DFT results

Formula & Space group & System & Method & Result \\
\hline
Ca23PdSn4O32 & Cmmm, #65 & (001)-oriented surface & DFT-r2SCAN & surface energy 0.79 J m-2 \\
MgBe2N2 & P-3m1 & - & r2SCAN+rVV10 & bulk modulus 200 GPa \\